Computed values

Task: estimate the LDA result for Ta₂WVO₈ (P2/m).
Answer: magnetization M 0.14 μB per atom

Task: estimate the PBEsol result for Ge substituting for Si (next to 6 Mn and 3 Ta) in TaMnSi (P31m) (1 in 9).
Answer: lattice parameter a 6.336 Å, unit cell dimension c 3.486 Å, mean dopant–neighbour distance over the 9 closest atoms 2.476 Å and relative change in volume per atom 0.600 %

Q: What does PBEsol give for FeCoMn₂(110) (F4̄3m) (4.0 Å thick film)?
A: The workfunction is 4.52 eV.

Task: estimate the PBE result for the (10-10) surface of NiAs-type ScTe (P63/mmc) (3.5 Å film).
Answer: workfunction 3.71 eV